Calculated properties

DFT-PBEsol run on Fe7Al2 in P-3m1, No. 164, +3.6% biaxial strain in the (0001) plane, other dimensions held finished: frequency of the lowest Γ-point optical mode (negative values denote imaginary frequencies) = 109.5 cm^-1
DFT (LDA) run on MgMoS4 in P2/c, No. 13 finished: V/N = 19.3 Å³ per atom
HSEsol run on ZrAuAl in P6_3mc, No. 186, on the lattice of ZrAuGa finished: DOS within ~0.2 eV of E_F = 0.206 states/eV per atom
r2SCAN+D4 run on ordered Cd0.2Zn0.8Se0.2Te0.8 in R3m, No. 160, +2.4% biaxial strain in the (10-10) plane, other dimensions held finished: total energy per atom referenced to zero strain = 11.61 meV/atom, ⟨σ_∥⟩ (tension positive) = 2.602 GPa